First-principles data

At the r²SCAN+rVV10 level, C₁₆H₁₀O₆ (P2₁/c) shows a volume of 9.5 Å³/atom.

At the DFT-r2SCAN level, ytterbium hexaboride (YbB₆) (Pm3̄m) shows an interband ε2 (0.5 eV) of 16, an interband ε2 (0.75 eV) of 22, an interband ε2 (1 eV) of 11, an interband ε2 (1.25 eV) of 6.2, an interband ε2 (1.5 eV) of 4.2 and an interband ε2 (2 eV) of 2.5.

At the r²SCAN+U level, Mo₂O₁₃P₃ (P2₁/c) shows a net magnetic moment of 0.06 μB/atom.

At the DFT-HSE06 level, GeAs2 (Pbam) shows a computed band gap of 1.26 eV. In experiments on GeAs2 (Pbam), the band gap is 1.06 eV (orthorhombic GeAs2 type).

According to r²SCAN shifted to the HSE06 gap, Nb₃AsP₆O₂₄ (R3) has a refractive index at 589 nm (across c) of 1.92 and a refractive index at 589 nm (along c) of 1.90.

According to DFT-r2SCAN, Co₂LaB₂ (I4/mmm) has a states at the Fermi level of 0.40 per eV per atom.

According to r²SCAN+rVV10, HgPbS₂ (R3̄m) has a distance to the next valence band of 0.99 eV.

At the DFT-r2SCAN level, Am₅YN₆ (C2/m) shows a net magnetic moment of 2.50 μB/atom.

At the r²SCAN+rVV10 level, SnTe2Se6 (C2/m) shows an elastic constant (C46) of 9.9 GPa.

At the r²SCAN+rVV10 shifted to the HSE06 gap level, Sc₂CeCs₃Te₆ (C2/m) shows a refractive index at long wavelengths of 2.42, an electronic permittivity of 5.87, a refractive index at 589 nm of 2.64, a birefringence at long wavelengths of 0.127, a birefringence at 589 nm of 0.207 and an onset of direct absorption at 1 per μm of 2.99 eV.

At the DFT-r2SCAN level, NbTiHf₂N (P4/mmm) shows a field gradient Vzz (N) of -1.35 ×10²¹ V/m², a field gradient's asymmetry (N) of 0.00, a quadrupole coupling size (N) of 0.667 MHz and a highest NQR line (N) of 0.500 MHz.

At the r²SCAN+rVV10 level, ScY₃La₂Te₆ (C2/m) shows an elastic constant (C11) of 143 GPa, an elastic constant (C12) of 23.6 GPa, an elastic constant (C13) of 30.1 GPa, an elastic constant (C22) of 97.0 GPa, an elastic constant (C23) of 74.4 GPa and an elastic constant (C33) of 92.3 GPa.

According to r²SCAN+rVV10, Bi2MgS4 (R-3m) has a mean electron effective mass of 0.30 m_e.

According to r²SCAN+rVV10, CsPb3Br7 (C2/m) has a volume of 34.1 Å³/atom.

According to r²SCAN+U shifted to the HSE06 gap, CrRaF₄ (I4/mcm) has a refractive index at long wavelengths of 1.54, an electronic permittivity of 2.36, a refractive index at 589 nm of 1.55, a birefringence at long wavelengths of 0.010, a birefringence at 589 nm of 0.012 and a Abbe number of 60.

According to DFT-r2SCAN, CaHfGe2O7 (C2) has a mean Bader charge (Ca) of 1.64 e, a mean Bader charge (Hf) of 2.78 e, a mean Bader charge (Ge) of 2.51 e and a mean Bader charge (O) of -1.35 e.